Formula; Space group; System; Functional; Remark; Trap level Et − Ev (3+/2+) [eV]
alpha-quartz SiO2; P3221, no. 154; complex of a S-for-O substitution and a Ga-for-Si substitution (SO–GaSi); DFT-r2SCAN; "Ga_Si–S_O(+3) has rearranged away from the named sites; Ga_Si–S_O(+3) may not be converged"; -0.33